At the r2SCAN+rVV10 level, a neutral V_Zn center in CdZnS2 (space group P-4m2) (Zn-rich) shows a defect formation enthalpy ΔHf of 4.6 eV.
At the r2SCAN meta-GGA level, a neutral V_Bi center in La3BiS6 (space group P21/m) (Bi-rich) shows a defect formation enthalpy ΔHf of 3.2 eV.